{"formula": "(0001) face of beta-Si₃N₄ bearing 6.0 NH₂ and 6.0 NH species per square nanometre", "case": "surface N atom (bonded to 2 H and Si, and to Ti of the adsorbate; donating 2 H bonds to N; level with the adsorbate-free surface's top heavy atom) beside intact adsorbed TiBr4, coverage 0.67 per nm²", "xc": "r²SCAN on r²SCAN+rVV10 geometries", "Bader atomic charge q(N) in the electronic ground state [e]": -1.65, "net Bader charge of the core-ionized nitrogen atom, core-hole charge included [e]": -1.49}